Simulation summary

Q³ α-cristobalite SiO2(101) surface (4.9 SiOH nm⁻²), band of the O-C stretch of CH3 bonded to O (mixed with the skeletal bend at Si bonded to C and three O; 2 modes per cell) at the reacting site after the step O-H* + Si(nPr)(OMe)3 → O-Si(nPr)(OMe)2* + MeOH, 1.6 nm² per periodic cell | r2SCAN+rVV10 (remark: the product may have lower forms) | mean length of the bonds involved in the stretch: 1.433 Å | longitudinal Cartesian force constant between the bonded atoms: 20.0 eV/Å² | fraction of the band's vibrational character from the assigned motion: 50 %